First-principles data

GGA-PBEsol gives NbMoAs4 (space group P2/m) (+1.5% shear strain between [010] and [001]) a density of states N(E) averaged over approximately E_F ± 0.4 eV of 0.360 states/eV per atom, a strain energy of 1.436 meV per atom and a shear stress of 1.790 GPa.